{"compound": "a-Sr0.8Zr0.2O1.2 on GaN", "method": "r²SCAN with hybrid band edges", "remark": "a learned potential made the glass; this method failed a lab check: barrier for electrons", "electron barrier [eV]": 1.367}
{"compound": "Zr3In deposited on Ge(100)", "method": "r²SCAN with HSE06 band edges", "remark": "this method failed its lab check", "electron barrier [eV]": 0.32, "hole barrier [eV]": 0.33}